Calculated properties

* amorphous SiO2 with 4.1 OH per nm², reaction O-[C5H15N2Si]* + MoCl5 → O-MoCl4* + [C5H15N2Si]Cl at a full inhibitor layer of tris(dimethylamino)(methyl)silane (bound by SiMe(NMe2)3 + H* → SiC5H15N2* + C2H7N; 1.4 per nm²), 1.45 nm² cell: rev-vdW-DF2//r2SCAN+rVV10 (remark: not checked against measurements; one patch of a glass that a learned potential made; the adsorbed precursor is ionized, so this holds only at about one per cell; the slab has a lower form) activation barrier from the adsorbed state 2.02 eV
* H-covered Si(110) surface, apart from the reacting sites, reaction AlCl3(g) → AlCl2* + Cl* (dissociative adsorption) at two bonded surface atoms (bare Si and bare Si), 1.25 nm² cell: HSE06-D3(BJ)//r2SCAN+rVV10 with a CCSD(T) cluster correction (remark: r2SCAN+rVV10 missed its lab check on barriers; a higher saddle may lie on the way; the saddle covers only a later part of the step) Ea from the start of the path 0.03 eV, ETS relative to separated reactants -2.13 eV, ΔE‡_rev 0.04 eV
* amorphous HfO2 with 6.7 F/nm², ligand transfer F* + HCOOH → HCOO* + HF, which hands HCOO to a top Hf atom (originally bonded to 5 F and 1 O), 1.19 nm² cell: RPBE//r2SCAN+rVV10 (remark: r2SCAN+rVV10 missed its lab check on barriers; a lower path may exist; one patch of a glass that a learned potential made; the barrier may be largely the molecule's release from another site; the surface is metastable, as it has a lower form) activation energy from the adsorbed state 1.18 eV, transition state energy with respect to the separated reactants 0.43 eV, transition-state energy relative to the adsorbed products 0.33 eV, overall energy barrier, desorption included (largest energy rise from any state to any later state) 1.18 eV
* amorphous Si3N4 with 4.3 NH2 and 4.3 NH per nm², reaction N-H* + Ru(EtCp)2 → N-Ru(EtCp)* + EtCpH (Ru(EtCp)2 = bis(ethylcyclopentadienyl)ruthenium) at a full inhibitor layer of 2,2,6,6-tetramethyl-3,5-heptanedione (enol) (bound by Hthd + NH2* → C11H19O2* + NH3; 1.7 per nm²), less one molecule per cell,, 1.16 nm² cell: HSE06-D3(BJ)//r2SCAN+rVV10 (remark: not checked against measurements; crowded by its periodic images; its edge-sharing tetrahedra may be unusually reactive; one patch of a glass that a learned potential made; the reference layer relaxed to a lower form; the slab has a lower form) activation barrier from the adsorbed state 2.72 eV
* Zr2Al2O7 with an amorphous structure, reaction Al-O + H2O → Al-OH + H-O of one molecule with one Al-O bond, at one 1.82 Å bond picked as typical, with the attacked Al bonded to 5 O, and the leaving O to 1 Al and 2 Zr at angles of 108° and 136° to the bond: PBE0-D3(BJ) on r2SCAN+rVV10 geometries (remark: barely checked against measurements; a learned potential made the glass; other bonds change too; probably about 0.2 eV too low, to judge by coupled cluster on molecules; the search is unsure in glasses with a metal; includes the molecule's move from another atom, where it may react more easily; next to no barrier is left with zero-point energy; the attacked bond doesn't fully break; a higher saddle may lie on the way) ΔE‡ relative to the molecule's lowest minimum beside the bond 0.12 eV
* Al2O3 with an amorphous structure, reaction Al-O + H2O → Al-OH + H-O of one molecule with one Al-O bond, at one 1.72 Å bond picked for a low transition state, with the attacked Al bonded to 4 O, and the leaving O to 3 Al at angles of 127° and 148° to the bond: PBE0-D3(BJ) on r2SCAN+rVV10 geometries (remark: barely checked against measurements; a learned potential made the glass; other bonds change too; probably about 0.2 eV too low, to judge by coupled cluster on molecules; the search is unsure in glasses with a metal; includes the molecule's move from another atom, where it may react more easily; the attacked bond doesn't fully break; a higher saddle may lie on the way) ΔE‡ relative to the molecule's lowest minimum beside the bond 0.47 eV
* Br-covered Ge(001)-2×1, reaction H(g) + Br* → HBr(g) (abstraction by a radical) at a surface Ge atom, 2.56 nm² cell: r2SCAN+rVV10 (remark: this method missed its lab check on barriers; no saddle was found) Ea from the start of the path 0.00 eV, overall activation energy, largest rise from any state to a later one, with desorption included 0.32 eV
* clean Si(001)-2×1, strained by −3.0% in its plane, with its top layer of P, reaction 2 P (top layer) → P2(g) + a dimer vacancy (desorption of a group V dimer) at the two atoms of one dimer (bare P and bare P), 2.22 nm² cell: rev-vdW-DF2//r2SCAN+rVV10 (remark: not checked against measurements; for the first to leave a perfect terrace; no saddle was found) activation energy 6.01 eV
* bare ruthenium(0001), reaction Mo(cht)(CO)3 → C10H7MoO3* + H* (by C-H scission; Mo(cht)(CO)3 = tricarbonyl(cycloheptatriene)molybdenum), 1.01 nm² cell: RPBE//r2SCAN+rVV10 (remark: r2SCAN+rVV10 missed its lab check on barriers; the adsorbed molecule has a nearly broken bond) activation barrier from the adsorbed state 0.82 eV
* amorphous WO3 slab with a surface OH density of 4.1 per nm², modeling the native oxide on tungsten, reaction Mo(NtBu)2(NMe2)2 → Mo(NtBu)2(NMe2)* + NMe2* (Mo(NtBu)2(NMe2)2 = bis(tert-butylimido)bis(dimethylamido)molybdenum), 1.46 nm² cell: rev-vdW-DF2//r2SCAN+rVV10 (remark: r2SCAN+rVV10 missed its lab check on barriers; a lower path may exist; one patch of a glass that a learned potential made) activation barrier from the adsorbed state 0.31 eV, ETS relative to the separated reactants -0.87 eV
* H-terminated Si(110), reaction H* + H* → H2(g) (recombinative desorption) at two bonded surface atoms (Ge-H and Ge-H), 1.25 nm² cell: HSE06-D3(BJ)//r2SCAN+rVV10 with a ωB97M-V cluster correction (remark: r2SCAN+rVV10 missed its lab check on barriers; a higher saddle may lie on the way; other bonds change too; the surface rearranged as it relaxed) activation energy 2.69 eV, energy barrier of the reverse surface reaction, from adsorbed products 1.18 eV
* otherwise H-covered 4H-SiC(0001) with bilayer steps, reaction H2O(g) → OH* + H* (dissociative adsorption; OH goes to the Si atom and H to the C atom) at an atom of a step's edge and a top atom bonded to it (bare C and bare Si), 2.62 nm² cell: RPBE//r2SCAN+rVV10 (remark: r2SCAN+rVV10 missed its lab check on barriers) activation energy from the adsorbed state 0.26 eV, ETS relative to separated reactants -0.42 eV, ΔE‡_rev 2.88 eV
* hydroxylated MgO(111), with 13.1 bridging OH per nm², reaction OH* + CF3COOH → O2CCF3* + H2O (surface group's replacement), 0.91 nm² cell: HSE06-D3(BJ)//r2SCAN+rVV10 (remark: not checked against measurements; a barrierless path may exist; a higher saddle may lie on the way; a lower path may exist; the saddle covers only a later part of the step; the saddle may be that of another motion) Ea from the start of the path 0.94 eV, ETS relative to separated reactants -0.35 eV, reverse barrier from an intermediate 1.00 eV
* bare iridium(111), reaction MoOCl4 → MoOCl3* + Cl*, 1.02 nm² cell: RPBE//r2SCAN+rVV10 (remark: r2SCAN+rVV10 missed its lab check on barriers; a lower, reacted state exists; other bonds change too; the adsorbed molecule has a nearly broken bond) activation barrier from the adsorbed state 0.14 eV
* bare molybdenum(110), reaction Ti(NMe2)4 → C8H23N4Ti* + H* (by C-H scission; Ti(NMe2)4 = tetrakis(dimethylamido)titanium), 1.12 nm² cell: optB88-vdW//r2SCAN+rVV10 (remark: r2SCAN+rVV10 missed its lab check on barriers) activation barrier from the adsorbed state 0.45 eV, ETS relative to the separated reactants -2.66 eV
* amorphous Ta2O5 with 4.7 OH/nm², reaction C2H3O2* + H2O → AcOH + OH* at a full inhibitor layer of acetic acid (bound by AcOH + OH* → C2H3O2* + H2O; 3.9 per nm²), 1.27 nm² cell: rev-vdW-DF2//r2SCAN+rVV10 (remark: r2SCAN+rVV10 missed its lab check on layers' densities and losses; includes a rearrangement of the surface; one patch of a glass that a learned potential made; the reference surface relaxed to a lower form; the slab has a lower form) activation barrier from the adsorbed state 0.16 eV